Computed values

Au self-diffusion along the Σ7 (321)[-111] symmetric tilt grain boundary in fcc Au; RPBE (remark: the same calculation in r2SCAN missed its lab check); vacancy formation energy of Au: 0.24 eV; self-interstitial formation energy in Au: 0.55 eV